Calculated properties

HSE06 run on an O vacancy near the interface of SiO2 on the polar faces of Al0.25Ga0.75N, 4.4 Å into the amorphous SiO2 from interface 1, the metal face, (0001), of Al0.25Ga0.75N against SiO2, at a site bonded to 2 Si (remark: one site in one model; includes a wider rearrangement of the stack; not converged with the cell's size; this method missed its lab check) finished: transition level above valence band of Al0.25Ga0.75N (+2/+1) = 2.47 eV, transition level below conduction band of Al0.25Ga0.75N (+2/+1) = 1.25 eV, transition level above valence band of amorphous SiO2 (+2/+1) = 3.48 eV, transition level below conduction band of amorphous SiO2 (+2/+1) = 3.99 eV, transition level above valence band of Al0.25Ga0.75N (+1/0) = 3.15 eV, transition level below conduction band of Al0.25Ga0.75N (+1/0) = 0.57 eV
HISS run on V_Al near the Al₂O₃/Al₀.₂₅Ga₀.₇₅N(0001) interface, 4.1 Å into Al₀.₂₅Ga₀.₇₅N from interface 2, N-face Al₀.₂₅Ga₀.₇₅N (0001̄) / Al₂O₃, 4-fold N coordination (remark: one site in one model; the defect moves or rebonds away from this site; the same calculation in HSE06 missed its lab check) finished: transition level above valence band of Al0.25Ga0.75N (+3/0) = 1.21 eV
HISS run on substitutional Se at the N dangling-bond site (two Si neighbours) close to the Si₃N₄/Al₀.₂₅Ga₀.₇₅N polar-face interfaces, 3.3 Å inside a-Si₃N₄, from interface 1, the metal face (0001) of Al₀.₂₅Ga₀.₇₅N against Si₃N₄ (remark: one site in one model; includes a wider rearrangement of the stack; the same calculation in HSE06 missed its lab check) finished: transition level above valence band of Al0.25Ga0.75N (0/-2) = 4.34 eV